Calculated properties

gaseous CF2I, name: difluoroiodomethyl radical | binary-encounter-Bethe (BEB) theory on G0W0 levels//ωB97X-D3(BJ) (remark: not checked against measurements) | incident electron energy at maximum ionization cross section: 78 eV
gaseous TeOF3, name: trifluorooxotellurium | binary-encounter-Bethe (BEB) theory on G0W0 levels//ωB97X-D3(BJ) (remark: not checked against measurements) | incident electron energy at maximum ionization cross section: 104 eV
gaseous Si(NMe2)3(OEt), name: tris(dimethylamino)(ethoxy)silane | binary-encounter-Bethe (BEB) theory on G0W0 levels//ωB97X-D3(BJ) (remark: not checked against measurements) | incident electron energy at maximum ionization cross section: 74 eV
gaseous SOF4, name: thionyl tetrafluoride | binary-encounter-Bethe (BEB) theory on G0W0 levels//ωB97X-D3(BJ) (remark: not checked against measurements) | incident electron energy at maximum ionization cross section: 117 eV
gaseous SiF2Br2, name: dibromodifluorosilane | binary-encounter-Bethe (BEB) theory on G0W0 levels//ωB97X-D3(BJ) (remark: not checked against measurements) | incident electron energy at maximum ionization cross section: 76 eV
gaseous SnCpMe3, name: (cyclopentadienyl)trimethyltin | binary-encounter-Bethe (BEB) theory on G0W0 levels//ωB97X-D3(BJ) (remark: not checked against measurements) | incident electron energy at maximum ionization cross section: 68 eV
gaseous InMe2(OtBu), name: (tert-butoxo)dimethylindium | binary-encounter-Bethe (BEB) theory on G0W0 levels//ωB97X-D3(BJ) (remark: not checked against measurements) | incident electron energy at maximum ionization cross section: 75 eV
gaseous GeMeCl, name: chloro(methyl)germanium | binary-encounter-Bethe (BEB) theory on G0W0 levels//ωB97X-D3(BJ) (remark: not checked against measurements) | incident electron energy at maximum ionization cross section: 62 eV
gaseous EtCpH, name: 1-ethylcyclopentadiene | binary-encounter-Bethe (BEB) theory on G0W0 levels//ωB97X-D3(BJ) (remark: not checked against measurements) | incident electron energy at maximum ionization cross section: 72 eV
gaseous Zn(SiH3), name: (silyl)zinc | binary-encounter-Bethe (BEB) theory on G0W0 levels//ωB97X-D3(BJ) (remark: not checked against measurements) | incident electron energy at maximum ionization cross section: 59 eV
gaseous SiMe2(CF3), name: dimethyl(trifluoromethyl)silicon | binary-encounter-Bethe (BEB) theory on G0W0 levels//ωB97X-D3(BJ) (remark: not checked against measurements) | incident electron energy at maximum ionization cross section: 86 eV
gaseous ZnS, name: zinc monosulfide | binary-encounter-Bethe (BEB) theory on G0W0 levels//ωB97X-D3(BJ) (remark: not checked against measurements) | incident electron energy at maximum ionization cross section: 58 eV